DFT results

* Sc$_2$Ga$_2$SiO$_8$ (space group No. 12): PBEsol density 4.266 g/cm³, mean distance to the nearest neighbour 1.844 Å, lattice constant a 12.73 Å, lattice constant b 3.040 Å, lattice constant c 9.544 Å, β of the conventional cell 125.7 °
* MgScS$_2$I (space group No. 119): PBE electron effective mass 0.97 m_e
* K2ZrWO6 (space group P4/mmm), at 3 GPa: PBEsol density of states within about 0.2 eV of the Fermi level 0.099 states/eV per atom
* C15 ScAl$_2$ (space group No. 227), (001) in-plane biaxial strain of +4.5%: r2SCAN density of states within about 0.2 eV of the Fermi level 0.582 states/eV per atom, energy relative to the unstrained cell 47.10 meV/atom, mean in-plane stress, positive in tension 8.438 GPa